compound; symmetry; system; theory; remark; result
Ti₂CN; No. 141; Pdᵢ, an ordered alloy; optB86b-vdW on r²SCAN geometries; "not checked against measurements; it pushes an atom of N off its site"; solution energy of Pd relative to bulk Pd 7.78 eV
an extra Mg atom in amorphous Pd80Si20; -; relaxed from the largest voids, mean over sites; RPBE on r²SCAN geometries; "not checked against measurements; a learned potential made the glass"; solution energy relative to bulk Mg -1.00 eV
W₂C; No. 162; V_W–F complex, F next to 3 W and 1 C, including the vacancy's formation, F taken from HF with release of H2, removed W referred to the pure element; PBEsol on rescaled r²SCAN geometries; not checked against measurements; "solution energy E_sol excluding zero-point energy 3.00 eV; solution energy including r2SCAN zero-point energy 2.95 eV"
an extra Co atom in amorphous GeS2; -; charge +2, Fermi level at mid-gap, mean over cells' lowest sites; DD-PBE0 on r²SCAN geometries; "not checked against measurements; a learned potential made the glass; the guest binds to a flaw of the glass in some cells"; dissolution energy with respect to a free Co atom -2.58 eV
Nb interstitial in hydrogenated amorphous silicon carbonitride (a-SiCN:H, 39 at.% H); -; charge +1, Fermi level at mid-gap, mean over cells' lowest sites; HSE06 on r²SCAN geometries; "not checked against measurements; the glass is a bond-switching model"; dissolution energy with respect to a free Nb atom -3.70 eV
extra Rh atom in organosilicate glass (SiCOH) with CH₂ as a quarter of its bridges; -; charge +2, Fermi level at mid-gap, mean over cells' lowest sites; PBEsol on r²SCAN geometries; "not checked against measurements; the glass is a bond-switching model"; "solution energy relative to bulk Rh 7.20 eV; dissolution energy with respect to a free Rh atom 0.53 eV"
TiN; No. 225; Inᵢ; r2SCAN; "not checked against measurements; it pushes an atom of Ti off its site"; solution energy of In relative to bulk In 14.57 eV
Sb atom inserted into amorphous La₂O₃; -; charge -1, Fermi level at mid-gap, mean over cells' lowest sites; r²SCAN+rVV10 on r²SCAN geometries; "not checked against measurements; a learned potential made the glass; the glass settled further in some cells"; "solution energy relative to bulk Sb 0.66 eV; dissolution energy with respect to a free Sb atom -2.13 eV"
Os; No. 194; Rh_Os; RPBE on r²SCAN geometries; not checked against measurements; solution energy of Rh relative to bulk Rh 0.13 eV
RuO2; P42/mnm; N trapped at a vacancy of O, N next to 3 Ru, including the vacancy's formation, N taken from NH3 with release of H2, removed O referred to the pure element; PBEsol on rescaled r²SCAN geometries; "not checked against measurements; run without spin, though r2SCAN would give the crystal moments"; "solution energy E_sol excluding zero-point energy 3.46 eV; solution energy including r2SCAN zero-point energy 3.05 eV"
added cobalt atom in amorphous SiO₂ of low density; -; charge +2, Fermi level at mid-gap, mean over cells' lowest sites; r²SCAN+rVV10 on r²SCAN geometries; "not checked against measurements; the glass is a bond-switching model"; "solution energy relative to bulk Co 4.17 eV; dissolution energy with respect to a free Co atom -0.72 eV"
V₂AlC; No. 194; Na_Al; RPBE on r²SCAN geometries; not checked against measurements; dissolution energy of Na with elemental bulk Na and Al as reference states 3.02 eV
NiSi2; Fm-3m; La on Si's site, rich limits set by the pure elements or spontaneous vacancies, ignoring other compounds; PBEsol on r²SCAN geometries; not checked against measurements; "dissolution energy of La from bulk La (Ni-rich) 2.31 eV; dissolution energy of La from bulk La (Si-rich) 2.99 eV"
Ag; Fm-3m; C trapped at a vacancy, C next to 6 Ag, including the vacancy's formation, C taken from diamond; r2SCAN; "not checked against measurements; a site further from the vacancy may bind it more"; solution energy E_sol excluding zero-point energy 4.86 eV
an extra Co atom in amorphous Ge2As3Se5; -; charge -1, Fermi level at mid-gap, mean over cells' lowest sites; PBEsol on r²SCAN geometries; "not checked against measurements; a learned potential made the glass; the guest binds to a flaw of the glass in some cells"; "solution energy relative to bulk Co 0.65 eV; dissolution energy with respect to a free Co atom -5.17 eV"
SiO₂ glass of ordinary density modelled by the bond-switching method; -; one Cl2 molecule, at one cell's lowest site, centred 2.79 Å from the nearest atom of the undisturbed glass, closest contact Cl to O 3.02 Å; rev-vdW-DF2 on r²SCAN+rVV10 geometries; "not checked against measurements; the glass is a bond-switching model"; E_sol (vs. free gas, < 0 if bound) -0.17 eV
NbN; No. 187; Hf_Nb; r2SCAN; not checked against measurements; dissolution energy of Hf with elemental bulk Hf and Nb as reference states -0.35 eV
MoP; P-6m2; interstitial Cl, most stable site, Cl next to 3 Mo and 6 P, Cl taken from Cl2 gas; r2SCAN; not checked against measurements; "solution energy E_sol excluding zero-point energy 6.42 eV; zero-point-corrected energy of solution ΔE_sol 6.48 eV"
RuAl; No. 221; K_Ru; r2SCAN; "not checked against measurements; may not be converged with the cell's size"; dissolution energy of K with elemental bulk K and Ru as reference states 5.56 eV
NbAl3; I4/mmm; Pd on Nb's site, rich limits set by the pure elements or spontaneous vacancies, ignoring other compounds; PBEsol on r²SCAN geometries; not checked against measurements; "dissolution energy of Pd from bulk Pd (Nb-rich) 0.49 eV; dissolution energy of Pd from bulk Pd (Al-rich) -1.21 eV"
Ta₅N₆; No. 193; Os_Ta, the lowest of the inequivalent sites; r2SCAN; "not checked against measurements; the ideal crystal is unstable in this method"; dissolution energy of Os with elemental bulk Os and Ta as reference states 3.57 eV
an extra Co atom in hydrogenated amorphous silicon carbonitride (SiCN:H) with 21% H; -; charge +1, Fermi level at mid-gap, mean over cells' lowest sites; r²SCAN+rVV10 on r²SCAN geometries; "not checked against measurements; the glass is a bond-switching model; the guest binds to a flaw of the glass in some cells; the glass settled further in some cells"; "solution energy relative to bulk Co 0.83 eV; dissolution energy with respect to a free Co atom -4.07 eV"
PtAl₂; No. 225; Ti_Al; PBEsol on r²SCAN geometries; not checked against measurements; dissolution energy of Ti with elemental bulk Ti and Al as reference states 0.51 eV
TaN; No. 187; K_Ta, rich limits set by the pure elements or spontaneous vacancies, ignoring other compounds; r2SCAN; "not checked against measurements; a structure wasn't relaxed in its final electronic state"; "dissolution energy of K from bulk K (Ta-rich) 7.05 eV; dissolution energy of K from bulk K (N-rich) 4.40 eV"